According to transition-state theory on r2SCAN on r2SCAN+rVV10 geometries, one H2O molecule in H12Si108 model of a-Si:H with 10% H (remark: not checked against measurements; a learned potential made the glass; may hold only below about 10^4 Pa; for the intact gas, which may also react with the glass; uncertain by an order of magnitude or more; a real film may be far more permeable; in some cells the gas is partly an ion, which semilocal DFT favours, or a lower path may be missing, or what the saddle joins is unconfirmed, or one of the path's saddles is unconfirmed, so the barrier may be too low) has a median log10 gas permeability over 5 cells (mol·m⁻¹·s⁻¹·Pa⁻¹, dilute limit, 25 °C) of -63.4. At the transition-state theory on r2SCAN+rVV10 level, one Ar atom in AlN (amorphous) (at one cell's bottleneck, centred 1.41 Å from the nearest atom of the undisturbed glass, closest contact Ar to Al 2.11 Å) (remark: not checked against measurements; a learned potential made the glass; bonds of the glass change; one of the path's saddles is unconfirmed, so the barrier may be too low; a lower path may be missing; uncertain by an order of magnitude or more; a real film may be far more permeable) shows a log10(P in mol/m/s/Pa) for the given cell, dilute-gas regime, 25 °C of -126.5, a log10(P in mol/m/s/Pa) for the given cell, dilute-gas regime, 200 °C of -85.1 and a log10(P in mol/m/s/Pa) for the given cell, dilute-gas regime, 400 °C of -64.1. At the transition-state theory on rev-vdW-DF2 on r2SCAN+rVV10 geometries level, one NO molecule in C96H54 model of a-C:H at 36 at% H (remark: not checked against measurements; the glass is a bond-switching model; the search can miss sites where the gas takes an electron or reacts; may hold only below about 10^5 Pa; uncertain by an order of magnitude or more; a real film may be far more permeable; in some cells a lower path may be missing, or the barrier is only a lower bound for its path, or the gas reacts beyond the saddle) shows a median log10 gas permeability over 5 cells (mol·m⁻¹·s⁻¹·Pa⁻¹, dilute limit, 25 °C) of -37.9. According to transition-state theory on r2SCAN+rVV10, one Ne atom in a-SiN:H with 20 at.% H (Si44N62H26 model) (at one cell's bottleneck, in a ring of 9 Si and 9 N atoms, centred 1.43 Å from the nearest atom of the undisturbed glass, closest contact Ne to H 1.96 Å) (remark: not checked against measurements; the glass is a bond-switching model; uncertain by an order of magnitude or more; a real film may be far more permeable) has a log10(P in mol/m/s/Pa) for the given cell, dilute-gas regime, 25 °C of -28.7, a log10(P in mol/m/s/Pa) for the given cell, dilute-gas regime, 200 °C of -23.2 and a log10(P in mol/m/s/Pa) for the given cell, dilute-gas regime, 400 °C of -20.5. At the transition-state theory on r2SCAN+rVV10 level, one H2 molecule in amorphous SiO2 with one OH group per six Si atoms (Si36O75H6 model) (at one cell's bottleneck, in a ring of 11 Si and 11 O atoms, centred 2.32 Å from the nearest atom of the undisturbed glass, closest contact H to O 2.25 Å) (remark: not checked against measurements; the glass is a bond-switching model; uncertain by an order of magnitude or more; a real film may be far more permeable) shows a log10(P in mol/m/s/Pa) for the given cell, dilute-gas regime, 25 °C of -17.7, a log10(P in mol/m/s/Pa) for the given cell, dilute-gas regime, 200 °C of -15.7 and a log10(P in mol/m/s/Pa) for the given cell, dilute-gas regime, 400 °C of -14.7. According to transition-state theory on r2SCAN+rVV10, one H2O molecule in B- and P-doped silica glass with B:P:Si = 3:2:14 (simulated as Si28B6P4O75) (at one cell's bottleneck, in a ring of 5 Si, 1 B, 1 P and 7 O atoms, centred 2.12 Å from the nearest atom of the undisturbed glass, closest contact H to O 1.91 Å) (remark: not checked against measurements; the glass is a bond-switching model; a lower path may be missing; uncertain by an order of magnitude or more; a real film may be far more permeable) has a log10(P in mol/m/s/Pa) for the given cell, dilute-gas regime, 200 °C of -16.3, a log10(P in mol/m/s/Pa) for the given cell, dilute-gas regime, 400 °C of -16.0 and a log10(P in mol/m/s/Pa) for the given cell, dilute-gas regime, 900 °C of -15.6. According to transition-state theory on r2SCAN+rVV10, one H2 molecule in amorphous Al2O3 (at one cell's bottleneck, in a ring of 4 Al and 4 O atoms, centred 1.88 Å from the nearest atom of the undisturbed glass, closest contact H to O 1.99 Å) (remark: not checked against measurements; a learned potential made the glass; uncertain by an order of magnitude or more; a real film may be far more permeable) has a log10(P in mol/m/s/Pa) for the given cell, dilute-gas regime, 25 °C of -50.8, a log10(P in mol/m/s/Pa) for the given cell, dilute-gas regime, 200 °C of -37.1 and a log10(P in mol/m/s/Pa) for the given cell, dilute-gas regime, 400 °C of -30.2. According to transition-state theory on r2SCAN+rVV10, one H2O molecule in amorphous SiBCN (hydrogen content 8 at.%, cell composition Si28B24N54C8H10) (at one cell's bottleneck, centred 1.7 Å from the nearest atom of the undisturbed glass, closest contact O to B 1.63 Å) (remark: not checked against measurements; the glass is a bond-switching model; for the intact gas, which may also react with the glass; the gas only turns or shifts at the saddle; uncertain by an order of magnitude or more; a real film may be far more permeable) has a log10(P in mol/m/s/Pa) for the given cell, dilute-gas regime, 200 °C of -18.8 and a log10(P in mol/m/s/Pa) for the given cell, dilute-gas regime, 400 °C of -17.9. At the transition-state theory on r2SCAN+rVV10 level, one NH3 molecule in amorphous SiO2 of ordinary density, built by bond switching (remark: not checked against measurements; the glass is a bond-switching model; uncertain by an order of magnitude or more; a real film may be far more permeable; in some cells a lower path may be missing) shows a median log10 gas permeability over 5 cells (mol·m⁻¹·s⁻¹·Pa⁻¹, dilute limit, 200 °C) of -20.8, a median log10 gas permeability over 5 cells (mol·m⁻¹·s⁻¹·Pa⁻¹, dilute limit, 400 °C) of -19.2 and a median log10 gas permeability over 5 cells (mol·m⁻¹·s⁻¹·Pa⁻¹, dilute limit, 900 °C) of -17.7. According to transition-state theory on r2SCAN on r2SCAN+rVV10 geometries, one N2 molecule in Si4O5N2 (amorphous) (remark: not checked against measurements; a learned potential made the glass; uncertain by an order of magnitude or more; a real film may be far more permeable) has a median log10 gas permeability over 5 cells (mol·m⁻¹·s⁻¹·Pa⁻¹, dilute limit, 25 °C) of -50.3, a median log10 gas permeability over 5 cells (mol·m⁻¹·s⁻¹·Pa⁻¹, dilute limit, 200 °C) of -37.3, a median log10 gas permeability over 5 cells (mol·m⁻¹·s⁻¹·Pa⁻¹, dilute limit, 400 °C) of -30.7 and a median log10 gas permeability over 5 cells (mol·m⁻¹·s⁻¹·Pa⁻¹, dilute limit, 900 °C) of -23.8. According to transition-state theory on r2SCAN+rVV10, one HF molecule in glassy phosphosilicate network of composition Si32P4O74 with 0.125 P atoms per Si (at one cell's bottleneck, in a ring of 8 Si, 1 P and 9 O atoms, centred 2.24 Å from the nearest atom of the undisturbed glass, closest contact H to O 1.51 Å) (remark: not checked against measurements; the glass is a bond-switching model; may hold only below about 10^-1 Pa; uncertain by an order of magnitude or more; a real film may be far more permeable) has a log10(P in mol/m/s/Pa) for the given cell, dilute-gas regime, 25 °C of -16.2. According to transition-state theory on r2SCAN+rVV10, one N2 molecule in methylated silica glass (SiCOH) with three Si atoms per methyl group (simulation cell Si30C10O55H30) (remark: not checked against measurements; the glass is a bond-switching model; uncertain by an order of magnitude or more; a real film may be far more permeable; in some cells what the saddle joins is unconfirmed, or the top is approximate, as no saddle converged, or the barrier is only a lower bound for its path) has a median log10 gas permeability over 5 cells (mol·m⁻¹·s⁻¹·Pa⁻¹, dilute limit, 25 °C) of -22.3, a median log10 gas permeability over 5 cells (mol·m⁻¹·s⁻¹·Pa⁻¹, dilute limit, 200 °C) of -19.5 and a median log10 gas permeability over 5 cells (mol·m⁻¹·s⁻¹·Pa⁻¹, dilute limit, 400 °C) of -18.0. According to transition-state theory on r2SCAN+rVV10, one Ar atom in amorphous Ta2O5 (at one cell's bottleneck, in a ring of 5 Ta and 5 O atoms, centred 1.35 Å from the nearest atom of the undisturbed glass, closest contact Ar to O 2.48 Å) (remark: not checked against measurements; a learned potential made the glass; bonds of the glass change; uncertain by an order of magnitude or more; a real film may be far more permeable) has a log10(P in mol/m/s/Pa) for the given cell, dilute-gas regime, 25 °C of -74.7, a log10(P in mol/m/s/Pa) for the given cell, dilute-gas regime, 200 °C of -52.4 and a log10(P in mol/m/s/Pa) for the given cell, dilute-gas regime, 400 °C of -41.2. At the transition-state theory on r2SCAN+rVV10 level, one Ar atom in Si30B8O72 glass (a borosilicate with cation ratio B:Si = 4:15) (at one cell's bottleneck, in a ring of 8 Si, 3 B and 11 O atoms, centred 1.92 Å from the nearest atom of the undisturbed glass, closest contact Ar to O 2.67 Å) (remark: not checked against measurements; the glass is a bond-switching model; uncertain by an order of magnitude or more; a real film may be far more permeable) shows a log10(P in mol/m/s/Pa) for the given cell, dilute-gas regime, 200 °C of -23.7, a log10(P in mol/m/s/Pa) for the given cell, dilute-gas regime, 400 °C of -20.8 and a log10(P in mol/m/s/Pa) for the given cell, dilute-gas regime, 900 °C of -17.9. At the transition-state theory on r2SCAN+rVV10 level, one CO molecule in silicon oxycarbide (amorphous, 9 at% C, 0 at% H, model formula Si42C10O64) (at one cell's bottleneck, in a ring of 9 Si and 9 O atoms, centred 2.43 Å from the nearest atom of the undisturbed glass, closest contact C to O 2.55 Å) (remark: not checked against measurements; the glass is a bond-switching model; for the intact gas, which may also react with the glass; uncertain by an order of magnitude or more; a real film may be far more permeable) shows a log10(P in mol/m/s/Pa) for the given cell, dilute-gas regime, 25 °C of -19.6, a log10(P in mol/m/s/Pa) for the given cell, dilute-gas regime, 200 °C of -18.0, a log10(P in mol/m/s/Pa) for the given cell, dilute-gas regime, 400 °C of -17.2 and a log10(P in mol/m/s/Pa) for the given cell, dilute-gas regime, 900 °C of -16.2. At the transition-state theory on r2SCAN+rVV10 level, one H2 molecule in GeS2 (amorphous) (remark: not checked against measurements; a learned potential made the glass; uncertain by an order of magnitude or more; a real film may be far more permeable; in some cells the top is approximate, as no saddle converged, or one of the path's saddles is unconfirmed, so the barrier may be too low) shows a median log10 gas permeability over 5 cells (mol·m⁻¹·s⁻¹·Pa⁻¹, dilute limit, 25 °C) of -17.0, a median log10 gas permeability over 5 cells (mol·m⁻¹·s⁻¹·Pa⁻¹, dilute limit, 200 °C) of -15.3 and a median log10 gas permeability over 5 cells (mol·m⁻¹·s⁻¹·Pa⁻¹, dilute limit, 400 °C) of -14.4.